DFT results

[WC] Sc2MoAl2Ga (C2/m, #12), +5.4% shear, axes [010] and [100]: D(E) averaged from about 0.2 eV below to about 0.2 eV above EF = 0.776 states/eV per atom
[r2SCAN+rVV10] manganese gallate (P-3m1, #164) (remark: not the ground state): D(E) averaged from about 0.2 eV below to about 0.2 eV above EF = 0.238 states/eV per atom, spin polarization P close to the Fermi level = 88.52 %, largest local spin magnetic moment μ_spin = 4.285 μB [measured: MnGa2O4 (spinel, Fd-3m): ordered moment = 3.6 μB (for Mn, Mn2+ on tetrahedral A sites, neutron diffraction)]